{"formula": "Ga2AlN3", "sg": "Imm2", "case": "+2% uniaxial strain along [010]", "xc": "r2SCAN", "harmonic mean of the directional hole effective masses [m_0]": 0.599, "elastic strain energy [meV per atom]": 4.101, "axial stress under uniaxial loading (tensile positive) [GPa]": 5.886}
{"formula": "K2AuAs", "sg": "Cmcm", "xc": "PBE", "remark": "doubtful", "harmonic mean of the directional hole effective masses [m_0]": 1.466}
{"formula": "monoclinic ordered Sn₀.₂₅Si₀.₇₅O₂", "sg": "C2", "case": "at the lattice parameters of GeSi₃O₈", "xc": "LDA", "harmonic mean of the directional hole effective masses [m_0]": 2.259}
{"formula": "trigonal ordered Ga₀.₇₅Al₀.₂₅N", "sg": "P3m1", "case": "+0.8% uniaxial strain parallel to [0001]", "xc": "PBEsol+D3", "harmonic mean of the directional hole effective masses [m_0]": 0.501, "elastic strain energy [meV per atom]": 0.779, "axial stress under uniaxial loading (tensile positive) [GPa]": 2.808}